## HfSi₄Ge₅ (Cm)
DFT-PBEsol results
mean distance from the Hf site to its 4 nearest neighbours: 2.606 Å

## NaSc₂LiO₄ (C2/m)
SevenNet-0 (machine-learned potential) results
bulk modulus: 99 GPa